SiH3* on Si-terminated Mo3Si(110) precovered with 8.9 Si*/nm², 1.35 nm² of surface per periodic cell
functional: rev-vdW-DF2
remark: this method missed its lab check on clean surfaces
ΔE_form (ref. SiH4(g) and H2(g)): -0.74 eV
change in adsorption energy relative to the clean surface (positive = weaker binding): 0.44 eV

V_N near the SiO2/GaN(1-100) interface, 1.7 Å into the GaN from interface 1, at a site bonded to 4 Ga, Fermi level at the VBM of GaN, against N2 molecules
functional: r2SCAN
remark: one site in one model; not checked against measurements
E^f (q = 0): 3.66 eV
E^f (q = -2): 9.65 eV

an O vacancy near the interface of GeO2 on Ge(111), 0.6 Å into the amorphous GeO2 from interface 1, at a site bonded to 2 Ge, Fermi level at the VBM of Ge, against O2 molecules
functional: r2SCAN
remark: one site in one model; not checked against measurements
E^f (q = +1): 4.33 eV
E^f (q = 0): 2.84 eV
E^f (q = -1): 3.59 eV
E^f (q = -2): 4.40 eV

N-doped amorphous Ga-Zn-O (one N_O, Ga:Zn = 2:1), site average, E_F at the conduction-band edge, referenced to ½N2 and ½O2
functional: HISS
remark: a learned potential made the glass; not checked against measurements, and a related check on crystals missed; a single hole may be bound too weakly
defect formation energy E^f[X^q] for q = 0: 4.69 eV

CH2OH adsorbed on a (211) rhodium surface already carrying 1.7 acetylacetonate groups per square nanometer, 1.78 nm² cell, acac: acetylacetonate
functional: r2SCAN+rVV10//rev-vdW-DF2
remark: the same calculation in rev-vdW-DF2 missed its lab check on clean surfaces; the slab's lower magnetic state isn't used
E_form (ref. CH4(g), H2O(g), H2(g)): 0.55 eV

Hf(CpH)Cp adsorbed on Hf/N-terminated HfN(100)
functional: RPBE//rev-vdW-DF2
remark: the same calculation in rev-vdW-DF2 missed its lab check
E_f [reference phases: Hf(s), CH4(g), H2(g)]: 12.29 eV

SiCl3 adsorbed on Ni-terminated δ-Ni2Si(100) (axes b < a < c) precovered with 15.3 Si per nm², 1.05 nm² of surface per periodic cell
functional: RPBE//rev-vdW-DF2
remark: the same calculation in rev-vdW-DF2 missed its lab check on clean surfaces
E_form (ref. HCl(g), SiH4(g), H2(g)): -2.07 eV
change in adsorption energy relative to the clean surface (positive = weaker binding): 0.73 eV

atomic Si adsorbed on Al/Cu-terminated θ-CuAl2(101)
functional: RPBE//rev-vdW-DF2
remark: the same calculation in rev-vdW-DF2 missed its lab check
ΔE_form (ref. SiH4(g) and H2(g)): 0.11 eV

Cl interstitial in amorphous In-Ga-O (In:Ga = 3:1), mean across sites, E_F at CBM, reservoir ½Cl2
functional: DD-PBE0
remark: a learned potential made the glass; not checked against measurements
defect formation energy E^f[X^q] for q = -1: -0.29 eV

SiHCl2 on the Co/Si-terminated (100) facet of CoSi after preadsorption of 1.9 Cp rings per nm², 1.56 nm² of surface per periodic cell
functional: optB88-vdW//rev-vdW-DF2
remark: the same calculation in rev-vdW-DF2 missed its lab check on clean surfaces
E_form (ref. HCl(g), SiH4(g), H2(g)): -3.15 eV

CH3CHOH* on Ir(111) bearing 2.5 pre-adsorbed N,N′-dimethylacetamidinate (Me-amd) ligands per nm², 1.61 nm² cell, Me-amd: N,N'-dimethylacetamidinate
functional: r2SCAN+rVV10//rev-vdW-DF2
remark: the same calculation in rev-vdW-DF2 missed its lab check on clean surfaces
E_form (ref. CH4(g), H2O(g), H2(g)): 1.41 eV

CH2OH on CO/Ru(0001) at a precoverage of 5.9 CO/nm², 1.02 nm² of surface per periodic cell
functional: optB88-vdW//rev-vdW-DF2
remark: the same calculation in rev-vdW-DF2 missed its lab check on clean surfaces
E_form (ref. CH4(g), H2O(g), H2(g)): 0.70 eV
change in adsorption energy relative to the clean surface (positive = weaker binding): -0.12 eV

interstitial O in amorphous In-Ga-Zn-O with an In:Ga:Zn atomic ratio of 5:1:3, site whose q = 0 relaxed structure is a peroxide, cation distances 2.03 Å (Zn), 2.18 Å (In) and 2.65 Å (In) for one O, 2.10 and 2.16 Å (both In) for the other, n-type limit with E_F at the CBM, ½O2 reservoir
functional: HSE06
remark: a learned potential made the glass; not checked against measurements, and a related check on crystals missed; a single hole may be bound too weakly; one site in one model
defect formation energy E^f[X^q] for q = -1: 0.62 eV

SiH2I adsorbed on Si-terminated TaSi2(10-12) precovered with 3.9 N(CH3)2 per nm², 1.53 nm² cell
functional: RPBE//rev-vdW-DF2
remark: the same calculation in rev-vdW-DF2 missed its lab check on clean surfaces; the surface itself rearranges; the layer rearranges into a higher form than its reference, and a lower one may exist; an adsorbed state may be short-lived
E_form (ref. SiH4(g), HI(g), H2(g)): -0.08 eV
change in adsorption energy relative to the clean surface (positive = weaker binding): 0.90 eV

surface-bound SiClI2 on silicon-terminated Mo5Si3(110)
functional: rev-vdW-DF2
remark: this method missed its lab check
formation energy referenced to gas-phase HCl, SiH4, HI and H2: -3.84 eV

H interstitial in amorphous Sn-Zn-O (Sn:Zn = 2:1), mean across sites, E_F at CBM, reservoir ½H2
functional: DD-PBE0
remark: a learned potential made the glass; not checked against measurements; some of its traps are shallow in r2SCAN, and may ionise in a larger cell
defect formation energy E^f[X^q] for q = -1: 0.11 eV

CH2CH2OH adsorbed on Mo(110) already carrying 5.3 I adatoms per square nanometre, 1.12 nm² of surface per periodic cell
functional: r2SCAN+rVV10//rev-vdW-DF2
remark: the same calculation in rev-vdW-DF2 missed its lab check on clean surfaces
E_form (ref. CH4(g), H2O(g), H2(g)): 1.71 eV
change in adsorption energy relative to the clean surface (positive = weaker binding): 0.80 eV

interstitial H in amorphous In-Ga-Sn-O with an In:Ga:Sn atomic ratio of 4:1:1, mean across sites, E_F at CBM, reservoir ½H2
functional: r2SCAN
remark: a learned potential made the glass; not checked against measurements; some of its traps are shallow in r2SCAN, and may ionise in a larger cell
defect formation energy E^f[X^q] for q = -1: 1.00 eV

interstitial-type O defect near the boundary of non-crystalline HfO2 on non-crystalline InGaZnO4, 4.5 Å from interface 2 in a-InGaZnO4, bonded to 2 O for q = +2 and to 1 In + 2 Zn for q = -2, E_F at the VBM of a-InGaZnO4, relative to O2 molecules
functional: r2SCAN
remark: one site in one model; its depth differs with its charge; not checked against measurements
E^f (q = -1): 2.07 eV

Al(CH3)2Cp adsorbed on Al-terminated Ni2Al3(10-11)
functional: optB88-vdW//rev-vdW-DF2
remark: the same calculation in rev-vdW-DF2 missed its lab check; an adsorbate's ring lies on the surface, and has nearly left its metal
formation energy (against Al(CH3)2Cp(g)): -1.92 eV
E_f [reference phases: Al(s), CH4(g), H2(g)]: 4.92 eV

Ni adatom on Al-terminated NiAl(100)
functional: optB88-vdW//rev-vdW-DF2
remark: the same calculation in rev-vdW-DF2 missed its lab check
formation energy, Ni(s) reference: -0.28 eV

interstitial F in amorphous In-Ga-Zn-O with an In:Ga:Zn atomic ratio of 3:2:1, site where it relaxes to a fluoride ion in charge state -1, F coordinated to two In atoms at 2.16 and 2.26 Å, E_F at the CBM, relative to ½F2
functional: HSE06
remark: a learned potential made the glass; not checked against measurements; one site in one model
defect formation energy E^f[X^q] for q = -1: -3.17 eV

hydrogen adatom on Al-terminated RuAl(100) bearing 16.1 preadsorbed hydrogen atoms per square nanometre, 1.61 nm² of surface per periodic cell
functional: r2SCAN+rVV10//rev-vdW-DF2
remark: the same calculation in rev-vdW-DF2 missed its lab check on clean surfaces; the layer rearranges into a higher form than its reference, and a lower one may exist
formation energy E_f with respect to gaseous H2: -0.18 eV

SiBr2I adsorbed on Mo/Si-terminated tetragonal MoSi2(110)
functional: r2SCAN+rVV10//rev-vdW-DF2
remark: the same calculation in rev-vdW-DF2 missed its lab check
formation energy referenced to gas-phase HBr, SiH4, HI and H2: -4.69 eV